KCuFe2O4 [P-6m2]
functional: r2SCAN+U with independent particles and r2SCAN+U's gap
polarization anisotropy of the absorption onset: 0.00 eV
ε_∞ (IPA): 6.13
α at λ = 589 nm: 6.92 per μm
theoretical maximum solar cell efficiency for a film 30 nm thick: 8.9 %

CrNO5Ti2V [P1, no. 1]
functional: hybrid DFT (HSE06)
theoretical smallest direct band-gap energy E_g,dir: 1.38 eV

K2Au [I4/mcm]
functional: DFT (r2SCAN)
V/N: 40.5 A^3/atom

Lu6S4Se [C2/m, no. 12]
functional: r2SCAN, from the optical spectrum
intraband plasma frequency: 3.14 eV

double perovskite MgO6OsSr2
functional: DFT (r2SCAN)
V/N: 12.2 A^3/atom

SSiY [P3m1, no. 156], wavelength: 633, thickness: 10
functional: r2SCAN, from the optical spectrum
intraband plasma frequency: 3.17 eV

Cu4Ge3Li7MgSi [R3m, no. 160], (02-21) surface, another cut
functional: r2SCAN+rVV10
specific surface energy: 0.96 J/m2

CdPdPt4Sr4 [C2/m, no. 12]
functional: DFT (r2SCAN)
ΔE_f: -0.82 eV atom⁻¹